Computed values

## cubic boron monoarsenide (F4̄3m), tantalum at an interstitial site, defect charge of +1
HSE06 hybrid DFT results
remark: from a small supercell, whose images affect the defect strongly
on-site force constant of Ta (softest direction): 27.9 eV/Å²
on-site force constant of Ta (intermediate direction): 27.9 eV/Å²
on-site force constant of Ta (stiffest direction): 41.7 eV/Å²

## 3C-carborundum, tantalum replacing carbon, net charge +3, off-centre Ta in the optimised geometry, akin to an interstitial with an adjacent vacancy
r2SCAN meta-GGA results
on-site force constant of Ta (softest direction): 26.8 eV/Å²
on-site force constant of Ta (intermediate direction): 40.3 eV/Å²
on-site force constant of Ta (stiffest direction): 40.3 eV/Å²

## cubic indium sesquioxide, tantalum replacing indium, C2 site of the In sublattice, net charge +2
r2SCAN meta-GGA results
on-site force constant of Ta (softest direction): 28.7 eV/Å²
on-site force constant of Ta (intermediate direction): 31.2 eV/Å²
on-site force constant of Ta (stiffest direction): 32.6 eV/Å²

## elemental silicon, substitutional tantalum atom, net charge: -1, number of unpaired electrons: 2
r2SCAN meta-GGA results
on-site force constant of Ta (in any direction): 15.6 eV/Å²

## alpha-gallia, tantalum replacing gallium, defect charge of +2
HSE06 hybrid DFT results
on-site force constant of Ta (softest direction): 32.0 eV/Å²
on-site force constant of Ta (intermediate direction): 37.0 eV/Å²
on-site force constant of Ta (stiffest direction): 37.0 eV/Å²

## zinc blende Ge₀.₅Si₀.₅, tantalum replacing silicon, ordered supercell, defect charge +1, Ta displaced from the lattice site, akin to a vacancy–interstitial complex
r2SCAN meta-GGA results
on-site force constant of Ta (softest direction): 12.1 eV/Å²
on-site force constant of Ta (intermediate direction): 15.6 eV/Å²
on-site force constant of Ta (stiffest direction): 17.4 eV/Å²

## aluminium nitride, tantalum at an interstitial site, defect charge of +5
DFT (PBEsol) results
on-site force constant of Ta (softest direction): 33.6 eV/Å²
on-site force constant of Ta (intermediate direction): 33.6 eV/Å²
on-site force constant of Ta (stiffest direction): 38.0 eV/Å²